First-principles data

- Ag2MgS3SiTe [No. 8]: r2SCAN formation energy -0.64 eV/atom
- Fe17H3Th2 [No. 166], Ta incorporated on the Th sublattice, 1 of 4 replaced: PBEsol (remark: doubtful) substitution energy 1.32 eV